crystal; space group; system; functional; remark; result
(0001)-oriented wurtzite GaN between short-circuited (110)-oriented WSi₂ electrodes; -; 8 cation planes thick, tetragonal WSi2 strained to fit the film, abrupt single-domain model; RPBE on r2SCAN+rVV10 geometries; "not checked against measurements; the electrode is strained by up to 6.1%; an electrode reconstructed"; out-of-plane electric field in the film (negative if it opposes the polarization) 4.7 MV/cm
amorphous Ga-Zn-O with Ga:Zn = 2:1; -; O atom (bonded to 1 Ga and 2 Zn at 1.82 to 1.93 Å), quenched, defect-free, sample ID 1; HSE06 on r2SCAN geometries; "such values missed their lab check; a learned potential made the glass"; quadrupole coupling C_Q of ¹⁷O 4.96 MHz
8-formula-unit SrTiO₃ perovskite supercell with 4 Ca substituted for Sr; -; one quasi-random cell, (110) film clamped to the lattice of SrRuO3, space group P1, pseudocubic axes a ≤ b; PBEsol on r2SCAN+rVV10 geometries; "not checked against measurements; functionals give different space groups; for one orientation of the dopants"; "mean Born effective charge of Sr along a 2.52 e; mean Born effective charge of Sr along b 2.65 e; mean Born effective charge of Sr along c 2.49 e; mean Born effective charge of Ca along a 2.51 e; mean Born effective charge of Ca along b 2.49 e; mean Born effective charge of Ca along c 2.58 e"
amorphous In-Ga-Zn oxide (In:Ga:Zn = 2:1:2); -; "O atom (bonded to 3 In and 1 Zn; 3.48 Å from the defect) at an O vacancy holding two H (charge 0; as two H on metals; the missing O was bonded to 2 In and 2 Zn; nearest metals In at 2.2 Å, In at 2.2 Å, Zn at 2.6 Å, Zn at 3.1 Å and In at 3.7 Å)"; r2SCAN meta-GGA; "not checked against measurements; a learned potential made the glass; with the core hole its sign may differ"; "initial-state O 1s binding-energy shift (relative to its element's mean in the defect-free film) 0.30 eV; initial-state O 1s binding-energy shift (relative to the same atom without the defect) 0.06 eV"
amorphous In-Ga-Zn oxide (In:Ga:Zn = 2:1:1); -; "O atom (bonded to 2 In and 1 Zn; 3.46 Å from the defect) at interstitial H (charge -1; as a hydroxyl; nearest metals Zn at 2.5 Å, Ga at 2.8 Å, In at 2.8 Å, In at 3.0 Å and In at 3.0 Å)"; LAK on r2SCAN geometries; "such values missed their lab check; a learned potential made the glass; it may ionize in a larger cell; metals trap two of the electrons, and in HSE06 such forms are almost never as stable as charge +1; the sign means little, as η is near 1"; quadrupole coupling C_Q of ¹⁷O -4.38 MHz
cleavage of oxygen from surface-bound CH₃O, with CH₃ and O both staying adsorbed, on RuAl(100) terminated by aluminum; -; -; RPBE//rev-vdW-DF2; not checked against measurements; reaction energy (each species adsorbed separately) -0.73 eV
interstitial H near the Si(001)/HfO₂ interface; -; 3.7 Å into the Si from interface 1, the upper (001) face of Si against HfO2, bonded to 2 Si at charge +1, bonded to 1 Si at charge -1, Fermi level at the VBM of Si, against H2 molecules; r2SCAN meta-GGA; "one site in one model; its depth differs with its charge; not checked against measurements"; formation energy (charge -1) 2.12 eV
bixbyite In₂O₃; Ia3̄, #206; substitutional zinc impurity at the indium site (ZnIn), charge 0, spin 1/2, on the In site with 6 O at a mean 2.19 Å, about C2 symmetry, nucleus: In with 6 O at 2.12 to 2.24 Å, 2.24 Å from the atom with the most spin, mean of 2 alike; r2SCAN on HSE06 geometries; "a lower, rearranged state exists; the isotropic part lacks core polarization"; "isotropic ¹¹⁵In hyperfine coupling a -67.9 MHz; axial ¹¹⁵In hyperfine coupling b (A∥ = a + 2b) -0.65 MHz"
Si-terminated NbSi₂(101̄2) with one Nb atom 1.2 Å below the surface replaced by B; -; B moves off-site on relaxation; r2SCAN+rVV10 on rescaled rev-vdW-DF2 geometries; "the same calculation in rev-vdW-DF2 missed its lab check on pure metals; metastable, as the impurity lies lower away from the site"; substitution energy (B taken from gaseous BH3 minus 3/2 H2, Nb returned to solid Nb) 2.54 eV
TiSi₂; Fddd, #70; structure type C54, axis convention c > a > b, tensile axis [001], other σij = 0; r2SCAN meta-GGA; past the first instability in r2SCAN; "true tensile stress (at 10% tensile strain) 25.6 GPa; true tensile stress (at 12.5% tensile strain) 27.8 GPa; true tensile stress (at 15% tensile strain) 29.2 GPa; true tensile stress (at 17.5% tensile strain) 30.5 GPa; true tensile stress (at 20% tensile strain) 31.2 GPa; true tensile stress (at 22.5% tensile strain) 31.2 GPa"
gas-phase dissociative ionization e⁻ + ZrCl(OEt) → ZrCl⁺ + OEt + 2 e⁻; -; -; ωB97M-V//ωB97X-D3(BJ); "not checked against measurements; a ground state's spin is unsure; a structure keeps a stray imaginary mode"; thermochemical threshold energy at 0 K 11.68 eV
gaseous SbI3; -; name: antimony triiodide; B2GP-PLYP-D3(BJ)//ωB97X-D3(BJ); "not checked against measurements; probably a little low, as the bonds to iodine come out too short"; "vertical electron affinity 0.97 eV; anion vertical detachment energy 3.42 eV"